Calculated properties

Calculations on the Al-N pair (Al on Cu's site and interstitial N) in Cu (Fm-3m) (108-site supercell, 1.85 Å apart, sharing 4 host neighbours, N beside 5 Cu) with r²SCAN yield a closest N-Cu contact of 1.94 angstrom.

With PBE0-D3(BJ)//ωB97X-D3(BJ), we obtain for the gas-phase ion-pair formation e⁻ + AlEt → Al⁺ + C2H5⁻ + e⁻ (remark: not checked against measurements) a thermodynamic energy threshold E_thr at 0 K of 9.11 eV.

Calculations on CCHCH2CH(O)CHC/W(110) with rev-vdW-DF2 yield a minimum bond length from adsorbed-species carbon to surface tungsten of 2.01 angstrom, a minimum bond length from adsorbed-species oxygen to surface tungsten of 2.07 angstrom, a longest C-C bond length in the adsorbate of 1.53 angstrom and an internal C-O bond length of the adsorbate of 1.46 angstrom.

With r2SCAN+rVV10, we obtain for Mg+Hf co-substituted rocksalt AlN (cation-site fractions: 25% Mg, 25% Hf) (zero external stress, random alloy modelled by one Al24Mg12Hf12N48 SQS) a volume per cation site of 19.49 Å^3.